Within HSE06 hybrid DFT, Ag2CuInS4 in #39 (remark: doubtful: it includes the strain energy of another functional's geometry) is found to have an E_f of -0.18 eV per atom. Within BEEF-vdW, Ba2CoNaN in #123 is found to have an E_f of -0.13 eV per atom. Sr3As2 in Immm was studied in HSE06 hybrid DFT (remark: doubtful: it includes the strain energy of another functional's geometry), where its E_f equals -1.16 eV per atom. Measurements on Sr3As2 (phase not stated) find a formation enthalpy of -147.3 kcal/mol (298 K). Within DFT (PBEsol), Y5S7 in #12 is found to have an E_f of -2.18 eV per atom. Bi2Sb4SeTe8 in #156 was studied in PBEsol+D3(BJ) (remark: doubtful: it includes the strain energy of another functional's geometry), where its E_f equals -0.12 eV per atom. Within DFT (PBEsol), P9Se4S2 in #2 is found to have an E_f of -0.01 eV per atom. LaGaH4F2 in #139 was studied in DFT (PBEsol), where its E_f equals -1.12 eV per atom. Sr2FeCrSe6 in Fm-3m was studied in r2SCAN meta-GGA, where its E_f equals -0.98 eV per atom. Pt3AgAu in #1 was studied in r2SCAN meta-GGA, where its E_f equals -0.01 eV per atom. Mg2Pt2ZnIn in P-4m2 was studied in DFT (PBEsol), where its E_f equals -0.49 eV per atom. Pt2NiAgCo8 in #10 was studied in MACE-MPA-0 (machine-learned potential), where its E_f equals 0.08 eV per atom. ordered Sr0.25Ca0.75S in #65 was studied in DFT-LDA (remark: doubtful: it includes the strain energy of another functional's geometry), where its E_f equals -2.31 eV per atom. Within DFT (PBEsol), CaPbP2O8 in #15 is found to have an E_f of -2.22 eV per atom. Within WC, MoNi5Si6 in #99 is found to have an E_f of -0.47 eV per atom. Ba3TaO6 in #12 was studied in TM (remark: doubtful: it includes the strain energy of another functional's geometry), where its E_f equals -2.77 eV per atom. Within r2SCAN meta-GGA, Pb2CdSnS4 in Pmm2 is found to have an E_f of -0.59 eV per atom. Within r2SCAN+D3(BJ), CO2 in Pa-3 is found to have an E_f of -1.41 eV per atom. BeHgSi2N4 in #21 was studied in PET-MAD-S 1.6 (machine-learned potential), where its E_f equals 0.32 eV per atom. Within HSE06+D3(BJ), CuGaSb in #107 (remark: doubtful: it includes the strain energy of another functional's geometry) is found to have an E_f of 0.18 eV per atom. Within DFT (PBEsol), TiPt8 in #139 is found to have an E_f of -0.46 eV per atom. Within SevenNet-l3i5 (machine-learned potential), SrHOBr in #12 is found to have an E_f of -2.05 eV per atom. Within r2SCAN meta-GGA, In5BP3Sb3 in #156 is found to have an E_f of -0.09 eV per atom. CsRbSb2O5 in #1 was studied in WC (remark: doubtful: it includes the strain energy of another functional's geometry), where its E_f equals -1.58 eV per atom. Within PBEsol+SOC, Zr2Sn in #129 (remark: doubtful: it includes the strain energy of another functional's geometry) is found to have an E_f of -0.51 eV per atom.